Simulation summary

CaSnS2F (space group No. 129), at 300 K
functional: r²SCAN+rVV10
median group velocity of heat-carrying phonons along the direction of highest thermal conductivity: 2.3 km/s
median phonon lifetime (heat-carrying modes, κ_max direction): 3.5 ps

GdBi2O4I (space group No. 123), at 600 K
functional: r²SCAN
median group velocity of heat-carrying phonons along the direction of highest thermal conductivity: 1.7 km/s
median phonon lifetime (heat-carrying modes, κ_max direction): 4.4 ps

matlockite-type bismuth oxyiodide, at 300 K
functional: r²SCAN+rVV10
median velocity of phonons carrying heat along the worst-conducting direction: 1.0 km/s
τ_median of heat carriers along the axis of smallest κ: 32 ps

TiGeO4 (space group No. 65), at 600 K
functional: r²SCAN
median velocity of phonons carrying heat along the worst-conducting direction: 3.3 km/s
τ_median of heat carriers along the axis of smallest κ: 2.3 ps

CaAlGeF (space group No. 129), at 600 K
functional: r²SCAN
median velocity of phonons carrying heat along the worst-conducting direction: 2.2 km/s
τ_median of heat carriers along the axis of smallest κ: 6.9 ps

Cr4SnSe8 (space group R-3m), at 300 K
functional: r²SCAN
median group velocity of heat-carrying phonons along the direction of highest thermal conductivity: 1.5 km/s
median phonon lifetime (heat-carrying modes, κ_max direction): 10 ps

SrFe3O(PO4)3 (space group No. 11), at 300 K
functional: r²SCAN+U
median velocity of phonons carrying heat along the worst-conducting direction: 1.7 km/s
τ_median of heat carriers along the axis of smallest κ: 7.0 ps

MgCo3MnO8 (space group C2), at 600 K
functional: r²SCAN+U
median velocity of phonons carrying heat along the worst-conducting direction: 2.4 km/s
τ_median of heat carriers along the axis of smallest κ: 5.2 ps

2H-tungsten disulfide (space group No. 194), at 600 K
functional: r²SCAN+rVV10
median velocity of phonons carrying heat along the worst-conducting direction: 1.4 km/s
τ_median of heat carriers along the axis of smallest κ: 68 ps

Mg2Mn3O8 (space group C2/m), at 300 K
functional: r²SCAN+U
median group velocity of heat-carrying phonons along the direction of highest thermal conductivity: 4.1 km/s
median phonon lifetime (heat-carrying modes, κ_max direction): 9.7 ps

rubidium metatitanate (space group No. 64), at 300 K
functional: r²SCAN
median group velocity of heat-carrying phonons along the direction of highest thermal conductivity: 2.0 km/s
median phonon lifetime (heat-carrying modes, κ_max direction): 1.1 ps

BaRuIrO6 (space group No. 149), at 300 K
functional: r²SCAN
median velocity of phonons carrying heat along the worst-conducting direction: 1.4 km/s
τ_median of heat carriers along the axis of smallest κ: 12 ps

LuOI (space group P4/nmm), at 300 K
functional: r²SCAN+rVV10
median velocity of phonons carrying heat along the worst-conducting direction: 1.2 km/s
τ_median of heat carriers along the axis of smallest κ: 41 ps

Rb2Pt3S4 (space group No. 69), at 600 K
functional: r²SCAN+rVV10
median group velocity of heat-carrying phonons along the direction of highest thermal conductivity: 1.3 km/s
median phonon lifetime (heat-carrying modes, κ_max direction): 3.6 ps

LaHICl (space group No. 186), at 600 K
functional: r²SCAN+rVV10
median group velocity of heat-carrying phonons along the direction of highest thermal conductivity: 1.7 km/s
median phonon lifetime (heat-carrying modes, κ_max direction): 7.1 ps

Janus SnSeS (space group No. 156), at 300 K
functional: r²SCAN+rVV10
median velocity of phonons carrying heat along the worst-conducting direction: 1.3 km/s
τ_median of heat carriers along the axis of smallest κ: 90 ps

LaHBr2 (space group No. 194), at 600 K
functional: r²SCAN+rVV10
median group velocity of heat-carrying phonons along the direction of highest thermal conductivity: 1.9 km/s
median phonon lifetime (heat-carrying modes, κ_max direction): 7.1 ps

Ba2ScAlTe5 (space group No. 36), at 300 K
functional: r²SCAN+rVV10
median velocity of phonons carrying heat along the worst-conducting direction: 1.1 km/s
τ_median of heat carriers along the axis of smallest κ: 23 ps

molybdenum trioxide (space group No. 176), at 600 K
functional: r²SCAN
median velocity of phonons carrying heat along the worst-conducting direction: 1.9 km/s
τ_median of heat carriers along the axis of smallest κ: 12 ps

FeSn2(BO3)2 (space group C2/m), at 300 K
functional: r²SCAN+U+rVV10
median group velocity of heat-carrying phonons along the direction of highest thermal conductivity: 1.8 km/s
median phonon lifetime (heat-carrying modes, κ_max direction): 6.6 ps

BaSi4O9 (space group No. 150), at 600 K
functional: r²SCAN
median group velocity of heat-carrying phonons along the direction of highest thermal conductivity: 2.3 km/s
median phonon lifetime (heat-carrying modes, κ_max direction): 2.0 ps

Ca2BN2F (space group No. 62), at 600 K
functional: r²SCAN
median velocity of phonons carrying heat along the worst-conducting direction: 2.1 km/s
τ_median of heat carriers along the axis of smallest κ: 2.1 ps

silicon telluride (space group No. 162), at 300 K
functional: r²SCAN+rVV10
median group velocity of heat-carrying phonons along the direction of highest thermal conductivity: 1.7 km/s
median phonon lifetime (heat-carrying modes, κ_max direction): 18 ps

AlSiSe3 (space group No. 162), at 300 K
functional: r²SCAN+rVV10
median group velocity of heat-carrying phonons along the direction of highest thermal conductivity: 2.6 km/s
median phonon lifetime (heat-carrying modes, κ_max direction): 16 ps

Al5As2PSe3 (space group No. 25), at 300 K
functional: r²SCAN
median group velocity of heat-carrying phonons along the direction of highest thermal conductivity: 2.0 km/s
median phonon lifetime (heat-carrying modes, κ_max direction): 27 ps

chromium(II) bromide (space group No. 12), at 300 K
functional: r²SCAN+U+rVV10
median velocity of phonons carrying heat along the worst-conducting direction: 0.88 km/s
τ_median of heat carriers along the axis of smallest κ: 17 ps

SRO (space group No. 12), at 600 K
functional: r²SCAN
median velocity of phonons carrying heat along the worst-conducting direction: 2.4 km/s
τ_median of heat carriers along the axis of smallest κ: 9.0 ps

zirconium digermanide (space group No. 63), at 300 K
functional: r²SCAN
median group velocity of heat-carrying phonons along the direction of highest thermal conductivity: 1.9 km/s
median phonon lifetime (heat-carrying modes, κ_max direction): 9.3 ps

B11 TiAg (space group P4/nmm), at 300 K
functional: r²SCAN
median velocity of phonons carrying heat along the worst-conducting direction: 1.9 km/s
τ_median of heat carriers along the axis of smallest κ: 8.9 ps

aluminum monoselenide (space group No. 186), at 600 K
functional: r²SCAN+rVV10
median group velocity of heat-carrying phonons along the direction of highest thermal conductivity: 2.2 km/s
median phonon lifetime (heat-carrying modes, κ_max direction): 17 ps

β-molybdenum ditelluride, at 300 K
functional: r²SCAN+rVV10
median group velocity of heat-carrying phonons along the direction of highest thermal conductivity: 2.2 km/s
median phonon lifetime (heat-carrying modes, κ_max direction): 25 ps

NaCuC2 (space group No. 123), at 300 K
functional: r²SCAN
median velocity of phonons carrying heat along the worst-conducting direction: 1.6 km/s
τ_median of heat carriers along the axis of smallest κ: 9.3 ps